Within DFT-r2SCAN, an In atom (bonded to 6 O; 2.95 Å from the defect) at interstitial H (charge -1; as a hydroxyl; nearest metals In at 2.5 Å, Zn at 2.6 Å, In at 2.7 Å, In at 2.9 Å and In at 2.9 Å) in amorphous In-Zn oxide (In:Zn = 2:1) (remark: such values missed their lab check, which had only other elements; a learned potential made the glass; it may ionize in a larger cell; metals trap two of the electrons, and in HSE06 such forms are almost never as stable as charge +1; includes a lasting rearrangement of the glass; the sign means little, as η is near 1) is found to have a ¹¹⁵In quadrupolar coupling constant C_Q of 153 MHz and a η (EFG) of 0.95.